Calculated properties

monoclinic Hf3IrSi3 (space group C2/m)
functional: r2SCAN
intensity reflection coefficient at 450 nm: 46 %
intensity reflection coefficient at 550 nm: 47 %
intensity reflection coefficient at 633 nm: 49 %
intensity reflection coefficient at 650 nm: 49 %

AgAu5 (space group Cmmm)
functional: r2SCAN
intensity reflection coefficient at 450 nm: 41 %
intensity reflection coefficient at 550 nm: 65 %
intensity reflection coefficient at 633 nm: 93 %
intensity reflection coefficient at 650 nm: 94 %

Y3Ga2Si2 (space group C2/m)
functional: r2SCAN
intensity reflection coefficient at 450 nm: 47 %
intensity reflection coefficient at 550 nm: 44 %
intensity reflection coefficient at 633 nm: 44 %
intensity reflection coefficient at 650 nm: 44 %

rhombohedral La2Co3Si (space group R-3m)
functional: r2SCAN
intensity reflection coefficient at 450 nm: 53 %
intensity reflection coefficient at 550 nm: 57 %
intensity reflection coefficient at 633 nm: 57 %
intensity reflection coefficient at 650 nm: 56 %

monoclinic CaMg11Rh (space group C2/m)
functional: r2SCAN
intensity reflection coefficient at 450 nm: 73 %
intensity reflection coefficient at 550 nm: 72 %
intensity reflection coefficient at 633 nm: 74 %
intensity reflection coefficient at 650 nm: 74 %

Ti4Ni5Cu (space group P4/mmm)
functional: r2SCAN
intensity reflection coefficient at 450 nm: 52 %
intensity reflection coefficient at 550 nm: 46 %
intensity reflection coefficient at 633 nm: 44 %
intensity reflection coefficient at 650 nm: 44 %

CsTaNiS3 (space group P21/m)
functional: r2SCAN
intensity reflection coefficient at 450 nm: 25 %
intensity reflection coefficient at 550 nm: 29 %
intensity reflection coefficient at 633 nm: 27 %
intensity reflection coefficient at 650 nm: 28 %

MnP-type MoAs (space group Pnma)
functional: r2SCAN
intensity reflection coefficient at 450 nm: 50 %
intensity reflection coefficient at 550 nm: 44 %
intensity reflection coefficient at 633 nm: 51 %
intensity reflection coefficient at 650 nm: 52 %

tetragonal BaPd2PtAs2 (space group I4/mmm)
functional: r2SCAN
intensity reflection coefficient at 450 nm: 34 %
intensity reflection coefficient at 550 nm: 36 %
intensity reflection coefficient at 633 nm: 34 %
intensity reflection coefficient at 650 nm: 34 %

rhombohedral K2PaTe3O12 (space group R-3m)
functional: r2SCAN
intensity reflection coefficient at 450 nm: 12 %
intensity reflection coefficient at 550 nm: 9 %
intensity reflection coefficient at 633 nm: 8 %
intensity reflection coefficient at 650 nm: 7 %

hexagonal ErRhSn (space group P-62m)
functional: r2SCAN
intensity reflection coefficient at 450 nm: 47 %
intensity reflection coefficient at 550 nm: 47 %
intensity reflection coefficient at 633 nm: 44 %
intensity reflection coefficient at 650 nm: 44 %

NiRhTe4 (space group P2/m)
functional: r²SCAN+rVV10
intensity reflection coefficient at 450 nm: 57 %
intensity reflection coefficient at 550 nm: 61 %
intensity reflection coefficient at 633 nm: 61 %
intensity reflection coefficient at 650 nm: 61 %